{"compound": "ordered In0.5Al0.5As0.25Sb0.75", "space_group": "Pmm2, orthorhombic", "method": "r²SCAN", "E_f [eV/atom]": -0.29}